formula  space group  theory  remark  energy of mixing ΔE_mix (reference states: In3GaTe4 and Al3GaTe4, both in space group I-42m) [meV atom⁻¹]
AlIn2GaTe4  I222  PET-OMAD-S (machine-learned potential)  doubtful: the cell and its end members may not have kept one structure  54.48
orthorhombic Al2InGaTe4  I222  r2SCAN  doubtful: the cell and its end members may not have kept one structure  -57.99